Simulation summary

Zn4SeS2Te [Cm], +2.4% uniaxial strain along [100]; HSE; longest Se–neighbour distance in the first coordination sphere 2.544 Å; mean lateral strain ε_lat -0.705 %
ordered Sr0.75Ca0.25Se2 [P2, #3], +0.8% axial strain in the [001] direction; HSE; longest Se–neighbour distance in the first coordination sphere 2.415 Å; mean lateral strain ε_lat -0.352 %